Simulation summary

Task: estimate the HSE06 result for NiPd4 (space group C2/m, no. 12) (remark: doubtful).
Answer: magnetic moment per atom 0.51 μB/atom

Task: estimate the HSE06 result for AlInSc2N4 (space group Pm, no. 6) (+1.5% (010) biaxial strain).
Answer: computed direct gap E_g,dir 2.959 eV

Task: estimate the r2SCAN result for MgCa3O4 (space group Cmmm, no. 65) (-1.6% [001] uniaxial strain).
Answer: d_max from Ca to its first coordination shell 2.399 Å and mean transverse normal strain 0.384 %

Q: What does HSE06 give for BNbO4 (space group I-4, no. 82)?
A: The mass density is 2.572 g/cc, the average nearest-neighbor distance ⟨d_NN⟩ is 1.517 Å, the unit-cell edge length a is 5.351 Å, the lattice parameter c is 7.562 Å and the average of the 4 shortest interatomic distances from the Nb site is 1.820 Å.
Experiment gives BNbO4 (zircon type, I41/amd) a density of 5.27 g/cm³ (X-ray density).

Task: estimate the PET-OMat-S (machine-learned potential) result for Sn4S7Se (space group R3m, no. 160) (pressure: 4.5 GPa).
Answer: mean phonon thermal conductivity κ_ph at a temperature of 300 K 7.210 W/m-K, κ_L (⊥ c, 300 K) 7.009 W/m-K, phonon thermal conductivity along the c-axis at 300 K 7.612 W/m-K and κ_l,avg (300 K, no isotope scattering) 7.368 W/m-K

Task: estimate the PBEsol result for Sc2Se2O6ClF (space group Pm, no. 6).
Answer: m_h* (harmonic average over directions) 3.230 m_e, polycrystalline shear modulus in the Voigt-Reuss-Hill approximation 20.32 GPa, Hill Young's modulus E_H 52.69 GPa, maximum zone-centre phonon frequency ω_max of the modelled cell 855.1 1/cm, Poisson's ratio ν_H in the Hill approximation 0.296 and speed of sound (longitudinal, polycrystalline) 4.594 km s⁻¹

Task: estimate the SevenNet-l3i5 (machine-learned potential) result for MoNbSi4 (space group C2/m, no. 12) (pressure: 1.5 GPa) (remark: without LO-TO splitting).
Answer: highest optical phonon frequency at Γ 460 1/cm

Q: What does r2SCAN give for In3NaP2Te2 (space group P-4m2, no. 115) (ε_biax = -3% in the (001) plane, all other strains zero)?
A: The strain-induced change in total energy is 17.11 meV/atom and the mean in-plane stress (negative in compression) is -3.111 GPa.